As measured, NaBH4 (Fm-3m) has a formation enthalpy of -191.84 kJ/mol (single crystal, 298.15 K, solution calorimetry). With r2SCAN+rVV10, we obtain for NaBH4 (P42/nmc) an energy of formation of -0.4 eV/atom. With r2SCAN+D3, we obtain for orthorhombic Mo<sub>2</sub>BC (Cmcm, no. 63) an energy of formation of -0.3 eV/atom.